Computed values

- GaPdZr4 (space group I422): DFT (r2SCAN) reflectance (450 nm) 55 %, reflectance (550 nm) 55 %, reflectance (633 nm) 59 %, reflectance (650 nm) 61 %
- YFeCo (space group Imma): DFT (r2SCAN) reflectance (450 nm) 55 %, reflectance (550 nm) 56 %, reflectance (633 nm) 59 %, reflectance (650 nm) 59 %